Formula & Functional & ion-clamped dielectric constant & Real part of the refractive index & Double refraction & Electronic zero-frequency reflectivity R(0) & α$_{e}$ [Å³ per formula unit] & experimental value \\
\hline
wurtzite LiBr & HSE06 & 2.64 & 1.63 & 0.009 & 0.057 & 4.23 & LiBr (Fm-3m): electronic permittivity = 3.2 (table mostly at 300 K); LiBr (cubic, Fm-3m): refractive index = 1.783 (single crystal, at 589 nm, 298 K) \\